DFT results

Ni3Pt in Pmmm, (031) surface | r2SCAN meta-GGA | workfunction 4.69 eV
monoclinic Be35MnSe36 in Cm | HSE06 hybrid DFT | computed energy gap 3.71 eV